Q: What does MS-B86bl give for ZnCd2C3N6 (No. 12)?
A: The formation energy referenced to the R-3m phases of CdCN2 and ZnCN2 is 9.131 meV atom⁻¹.